DFT results

r2SCAN run on tetragonal molybdenum monophosphide in I41md, #109 finished: ω_p (E ∥ a) = 4.5 eV, ħω_p,c = 4.8 eV
PBEsol run on tetragonal Mn2RuSn in I-4m2, #119 finished: resistivity ρ at 300 K = 39.0 μΩ·cm